- (111)-oriented β-PbF$_{2}$ surface, ligand transfer F* + SiCl2(CH3)2 → Cl* + SiFCl(CH3)2, which hands Cl to a top Pb atom (originally bonded to 7 F), A = 1.35 nm² per surface cell: r2SCAN+rVV10 (remark: may include a rearrangement of the surface) d(Cl-Pb) in the product for the intended bond 3.08 Å